Simulation summary

mTASK gives Cs₂AgScCl₆ (Fm-3m, #225) a calculated minimum direct band gap of 4.346 eV.
HSE06 gives MgZn₂S₂Se (I-4m2, #119) a calculated minimum direct band gap of 3.167 eV.